DFT results

isolated neutral Cu–In atom pair, μ < 0 if In is δ−, lowest-energy electronic solution found; scalar-relativistic r²SCAN; dipole moment at a separation of 2.2 Å: 0.43 D
gaseous TiF3I; ωB97X-D3(BJ); permanent electric dipole moment (μ): 0.54 D
gaseous Si(OMe)3(OtBu), name: (tert-butoxy)trimethoxysilane; ωB97M-V without VV10//ωB97X-D3(BJ); magnitude of the dipole moment: 0.45 D
isolated neutral Sc–Ga atom pair, μ < 0 if Ga is δ−, lowest-energy electronic solution found; scalar-relativistic r²SCAN; dipole moment at a separation of 1.8 Å: -1.48 D; dipole moment at a separation of 2 Å: -2.66 D; dipole moment at a separation of 2.2 Å: -3.28 D; dipole moment at a separation of 2.4 Å: -1.42 D
gaseous Hf(CH2SiH2CH2SiH2Cl)CpCl2; ωB97X-D3(BJ); permanent electric dipole moment (μ): 2.52 D
isolated neutral Ni–Cu atom pair, μ < 0 if Cu is δ−, lowest-energy electronic solution found; scalar-relativistic r²SCAN; dipole moment at a separation of 1.2 Å: -0.62 D; dipole moment at a separation of 1.3 Å: -0.77 D; dipole moment at a separation of 1.4 Å: -0.72 D; dipole moment at a separation of 1.5 Å: -0.63 D; dipole moment at a separation of 1.6 Å: -0.56 D; dipole moment at a separation of 1.8 Å: -0.50 D
gaseous MoH(CH3)Cp(CO)(NO); ωB97X-D3(BJ); permanent electric dipole moment (μ): 3.48 D
gaseous Hf(C5Me5)(BH4)2Cl, from the crystal with space group P21/c, 4 formula units per primitive cell, hypothetical packing copied from the Zr analogue; rev-vdW-DF2; net dipole moment: 5.19 D; d_avg(Hf–Cl): 2.381 Å; d_avg(Hf–C): 2.491 Å; d_avg(Hf–B): 2.309 Å
gaseous Ni(MeCp)F, name: fluoro(methylcyclopentadienyl)nickel; ωB97M-V without VV10//ωB97X-D3(BJ); magnitude of the dipole moment: 3.82 D
isolated neutral Al–Ag atom pair, μ < 0 if Ag is δ−, lowest-energy electronic solution found; scalar-relativistic r²SCAN; dipole moment at a separation of 0.2 Å: -0.29 D; dipole moment at a separation of 0.25 Å: -1.27 D; dipole moment at a separation of 0.3 Å: -2.13 D; dipole moment at a separation of 0.35 Å: -0.94 D; dipole moment at a separation of 0.4 Å: -0.07 D; dipole moment at a separation of 0.45 Å: 0.17 D
gaseous IrH(CH3O)(acac)(CO)2, acac: acetylacetonate; ωB97X-D3(BJ); permanent electric dipole moment (μ): 2.27 D
gaseous SeH(iPr), name: hydrido(isopropyl)selenium; ωB97M-V without VV10//ωB97X-D3(BJ); magnitude of the dipole moment: 1.58 D